compound	symmetry	method	volume [Å³/atom]
LaAgSe2	P21/c, #14	r2SCAN+rVV10	24.9
CdZnO2	Pmn21	r2SCAN	13.8